Er3Rh3Ga8 (space group Immm) by r²SCAN -> R(450 nm) 50 %, R(550 nm) 51 %, R(633 nm) 53 %, R(650 nm) 52 %
monoclinic CsKO4Tc (space group P21/m) by r²SCAN -> effective mass of electrons 5.70 m_e
monoclinic S4TiZr (space group P2/m) by r²SCAN+rVV10 -> effective mass of electrons 0.78 m_e
CsBaPuO4 (space group I4mm) by r²SCAN -> effective mass of electrons 9.90 m_e